Simulation summary

We ran PBEsol on Na6AsPSe8 (P-4) and found that its directionally averaged hole effective mass (harmonic mean) is 0.744 m₀, its isotropic shear modulus μ (Hill approximation) is 7.69 GPa, its modulus of elasticity (Hill average) is 20.74 GPa, its highest phonon frequency at q = 0 for the cell used in the calculation is 419.7 cm-1 and its E$_{mix}$ (ref. Na$_3$AsSe$_4$ and Na$_3$PSe$_4$, both P$\bar{4}$21c) is 0.210 meV atom⁻¹. When a two-dimensional crystal of PtZnO$_2$ (P4/nmm) (2L) is calculated with PBE, the directionally averaged hole effective mass (harmonic mean) is 1.359 m₀. We ran r2SCAN+D3(BJ) on a sheet of 24H-CdI2 (P3m1) (3 layers) and found that its directionally averaged hole effective mass (harmonic mean) is 0.685 m₀. We ran WC on KMg$_4$AsO$_3$ (P$\bar{6}$m2) and found that its directionally averaged hole effective mass (harmonic mean) is 0.780 m₀. When SnPbGe$_2$Se$_3$S (Cm) is calculated with rVV10, the directionally averaged hole effective mass (harmonic mean) is 0.641 m₀ and the E$_{mix}$ (ref. SnPbGe$_2$Se$_4$ and SnPbGe$_2$S$_4$, both Pm) is 11.68 meV atom⁻¹. We ran r2SCAN on Sc$_4$InAl$_3$N$_8$ (P2/m) and found that its directionally averaged hole effective mass (harmonic mean) is 0.355 m₀. When Ga$_3$Al$_3$As$_3$Sb$_2$P (P31m) is calculated with PBEsol, the directionally averaged hole effective mass (harmonic mean) is 0.179 m₀, the isotropic shear modulus μ (Hill approximation) is 37.35 GPa, the modulus of elasticity (Hill average) is 94.40 GPa, the highest phonon frequency at q = 0 for the cell used in the calculation is 389.2 cm-1, the E$_{mix}$ (ref. GaAlAsSb and GaAlAsP, both P3m1) is -6.770 meV atom⁻¹ and the Voigt-Reuss-Hill Poisson ratio ν$_{VRH}$ is 0.264. We ran LDA on a two-dimensional crystal of MoSSe (remark: doubtful) and found that its directionally averaged hole effective mass (harmonic mean) is 0.592 m₀. We ran PBE on Cu$_2$InAlO$_4$ (R$\bar{3}$m) (remark: doubtful) and found that its directionally averaged hole effective mass (harmonic mean) is 1.486 m₀. When a two-dimensional crystal of Sn$_3$ZnO$_4$ (Pmm2) (1 ML) is calculated with PBE+D3(BJ), the directionally averaged hole effective mass (harmonic mean) is 4.323 m₀. When a two-dimensional crystal of SnSSe (C2/m) (1 ML) is calculated with GLLB-SC, the directionally averaged hole effective mass (harmonic mean) is 0.531 m₀. We ran PBEsol on In3Al2GaP3As3 (Cm) and found that its directionally averaged hole effective mass (harmonic mean) is 0.155 m₀, its isotropic shear modulus μ (Hill approximation) is 35.62 GPa, its modulus of elasticity (Hill average) is 91.14 GPa, its Voigt-Reuss-Hill Poisson ratio ν$_{VRH}$ is 0.279 and its H$_V$ (empirical estimate) is 5.379 GPa. When a two-dimensional crystal of SnO (tin monoxide) (Pmn2$_1$) (3L) is calculated with PBE+D3(BJ) (remark: doubtful), the directionally averaged hole effective mass (harmonic mean) is 2.102 m₀. We ran LDA on Cs$_2$PbSnCl$_6$ (P4/mmm) and found that its directionally averaged hole effective mass (harmonic mean) is 0.115 m₀. We ran PBEsol on ScTaO4 (I-4m2) (remark: doubtful) and found that its directionally averaged hole effective mass (harmonic mean) is 1.752 m₀. We ran BLYP on AlScO3 (C2/m) (remark: doubtful) and found that its directionally averaged hole effective mass (harmonic mean) is 2.250 m₀. We ran PBEsol on AlGa$_2$F$_9$ (P$\bar{3}$m1) (remark: doubtful) and found that its directionally averaged hole effective mass (harmonic mean) is 2.365 m₀. When CsHgSbS$_3$ (Cmc2$_1$) is calculated with LDA, the directionally averaged hole effective mass (harmonic mean) is 0.695 m₀. We ran PBE+D3 on SnSi$_2$C$_3$ (Cmc2$_1$) and found that its directionally averaged hole effective mass (harmonic mean) is 0.628 m₀. When a sheet of SnPtS2Se2 is calculated with LDA, the directionally averaged hole effective mass (harmonic mean) is 0.378 m₀. When a sheet of Ga2Te2ClI (P2/m) (3 layers) is calculated with PBE+D3(BJ), the directionally averaged hole effective mass (harmonic mean) is 0.442 m₀. We ran PBEsol on Na₂H₆SeSO₁₀ (#1) (remark: doubtful) and found that its directionally averaged hole effective mass (harmonic mean) is 7.950 m₀. When CaPbZrHfO$_6$ (R3m) is calculated with PBEsol, the directionally averaged hole effective mass (harmonic mean) is 1.563 m₀. We ran LDA on KAuCl₄ (potassium chloroaurate) (I4/mcm, no. 140) (remark: doubtful) and found that its directionally averaged hole effective mass (harmonic mean) is 2.573 m₀. We ran PBE on MgZnSe2 (P63mc) and found that its directionally averaged hole effective mass (harmonic mean) is 0.343 m₀, its isotropic shear modulus μ (Hill approximation) is 19.80 GPa, its modulus of elasticity (Hill average) is 52.54 GPa, its elastic stiffness coefficient c$_{11}$ is 78.62 GPa and its elastic stiffness coefficient c$_{12}$ is 39.24 GPa. We ran optB88-vdW on a two-dimensional crystal of Ga$_2$TeSe (R3m) (1 ML) and found that its directionally averaged hole effective mass (harmonic mean) is 0.194 m₀. We ran r2SCAN+D3(BJ) on a sheet of In2Ga2SSe3 (Cm) (1 layer) (remark: doubtful) and found that its directionally averaged hole effective mass (harmonic mean) is 3.667 m₀. We ran LDA on HfTiZr$_2$O$_8$ (P1) (remark: doubtful) and found that its directionally averaged hole effective mass (harmonic mean) is 3.343 m₀. When MgSiO$_3$ (magnesium metasilicate) (C2/m) is calculated with PBE+D4, the directionally averaged hole effective mass (harmonic mean) is 2.708 m₀. We ran r2SCAN on a two-dimensional crystal of 2H-WSSe (2L) and found that its directionally averaged hole effective mass (harmonic mean) is 1.175 m₀. We ran LDA on MgTiO$_3$ (magnesium titanate) (C2/m) and found that its directionally averaged hole effective mass (harmonic mean) is 2.606 m₀. When LaY2AlO6 (Cmc21) is calculated with PBEsol (remark: doubtful), the directionally averaged hole effective mass (harmonic mean) is 2.021 m₀.